Calculations on the aqueous oxidation of the Ge-Si bond of GeH2(SiH3)-SiH3 (a cluster model of SiGe) by H2O2 with NH3 (3 further explicit waters, etchant at 1 mol/L, its parts already together, an alternative to the lowest path found, multistep oxidation) with ωB97M-V/C-PCM//B3LYP-D4 (remark: this method missed its lab check; ωB97M-V's barriers for Ge and SiGe are far above those from measured etch rates) yield a free energy of activation ΔG_act (25 °C, max. rise from reactants or any prior minimum) of 83.8 kJ mol⁻¹. Calculations on the product complex (PC) of Si(OCH3)3(CH2CH2CH3)(g) + Si(O)(OSiH3)3(g) → Si(OCH3)3(CHCH2CH3)(g) + Si(OH)(OSiH3)3(g) (doublet; second reactant: a molecular model of a non-bridging oxygen, which is an Si-O radical; surface modeled: silica) with PW6B95-D3(BJ)//ωB97X-D3(BJ) (remark: not checked against measurements) yield a 298 K enthalpy referenced to the isolated reactants of -150.8 kJ mol⁻¹. With ωB97M-V//ωB97X-D3(BJ), we obtain for the reaction SI2(g) → SI(g) + I(g) (remark: not checked against measurements) a D_0 of 1.52 eV. Calculations on gaseous W(O)Me⁻ (triplet, anion of: methyloxotungsten) with ωB97X-D3(BJ) yield a W–O interatomic distance of 1.715 Å, a W–C interatomic distance of 2.162 Å and a bond angle ∠(C–W–O) of 131 degrees. With LAK on r²SCAN geometries, we obtain for an O atom (bonded to 2 In and 2 Ga at 1.85 to 2.35 Å) in amorphous ternary oxide containing indium and gallium in a mole ratio of 1 to 1 (melt-quench model no. 2, without defects) (remark: such values missed their lab check; a learned potential made the glass) an oxygen-17 quadrupolar coupling C_Q of -1.93 MHz. Calculations on the reaction AlCl3F* → AlCl2F* + Cl* on Al/Ir-terminated IrAl(110) with RPBE//rev-vdW-DF2 (remark: this method puts whole depositions too far uphill) yield a reaction energy at infinite separation of the adsorbed species of -0.40 eV. Calculations on vacancy-mediated Ru diffusion in TiTaN2 (titanium tantalum nitride) (No. 141) (alloy with ordered site occupancy, diffusing atom at a N lattice site, forming a pair with a missing N atom) with RPBE on r²SCAN geometries (remark: the same calculation in r2SCAN missed its lab check) yield a Q at fixed vacancy concentration of 1.32 eV. With r²SCAN+rVV10//rev-vdW-DF2, we obtain for AlCl on the Al-terminated (100) surface of RuAl (remark: the same calculation in rev-vdW-DF2 missed its lab check on binding energies) a ΔG_ads (harmonic approximation, 200 °C, 10 Pa) of -0.41 eV, a ΔG_ads (harmonic approximation, 300 °C, 10 Pa) of -0.18 eV and a ΔG_ads (harmonic approximation, 400 °C, 10 Pa) of 0.05 eV. With HSE06-D3(BJ) on r²SCAN+rVV10 geometries, we obtain for Cl/h-BN (one atom on a pristine free-standing monolayer) (remark: barely checked against measurements) an adsorption energy E_ads at the most favourable site (referenced to the free atom, positive means bound) of 0.50 eV and an energy relative to ½ Cl2 (at its deepest site) of 0.82 eV. With DFT-HSE06, we obtain for interstitial Si in 4H-SiC (P63mc) (net spin 0 μB at charge +4 and 1 μB at charge +3, in a metastable form at charge +3) (remark: one charge is never the lowest (negative U); an unsure charge correction) a (4+/3+) charge transition level above the VBM of 1.80 eV and a (4+/3+) charge transition level below the CBM of 1.34 eV. Calculations on the etch step (*O)3SiH + H2O(g) → (*O)3Si(OH) + H2(g) (H2O replacing H) on hydroxylated (101) face of α-cristobalite (SiO2) bearing 4.9 Q³ silanols per nm² (1.63 nm² slab model) with r²SCAN+rVV10 (remark: charges from the smooth valence density) yield a Bader charge Q_B (reacting Si, TS) of 3.20 e and a Bader charge Q_B (reacting O, TS) of -1.41 e. Calculations on wurtzite Al0.75Sc0.25N containing 12.5 at.% boron relative to total cations (no applied stress, one SQS realization with cell contents Al30Sc12B6N48) with DFT (LDA) (remark: the same calculation in HSE06 missed its lab check) yield a theoretical energy gap (counting any defect levels) of 1.99 eV. With DFT-PBEsol, we obtain for Ag2ScAl intermetallic (No. 225) (remark: not checked against measurements) an A_FS (sum of spin-up and spin-down) of 22.5 Å⁻², a mean Fermi velocity v_F of 6.53 ×10⁵ m/s and a Fermi-level DOS per atom of 0.404 states/(eV atom). Calculations on the aqueous conversion of [Hf(HPO4)(OH)2(H2O)3] (pentagonal bipyramidal, singlet, ligand bound by 2 phosphoryl O, protonated at phosphoryl O) to [Hf(HPO4)(OH)2(H2O)4] (dodecahedral, singlet, ligand bound by 2 phosphoryl O, protonated at phosphoryl O) (balanced by liquid water; ligand, in any protonation state: phosphate) with ωB97M-V/SMD//B3LYP-D4 with 12 explicit outer waters and a learned potential's vibrations (remark: not checked against measurements; unsure by about 10 kJ/mol) yield a standard Gibbs free energy change at 25 °C of 4.0 kJ mol⁻¹. Calculations on MoOCl(ads) → MoCl(ads) + O(ads) on the Mo(321) surface with optB88-vdW//rev-vdW-DF2 (remark: the same calculation in rev-vdW-DF2 missed its lab check) yield a forward activation barrier from the adsorbed reactant of 0.62 eV. With scalar-relativistic MP2, we obtain for an isolated pair of neutral F and K atoms (lowest electronic state found, relative to the separate atoms) (remark: not checked against measurements) an energy relative to the separated atoms at R = 1.5 Å of 0.335 eV, an energy relative to the separated atoms at R = 1.6 Å of -1.826 eV and an energy relative to the separated atoms at R = 1.8 Å of -4.234 eV.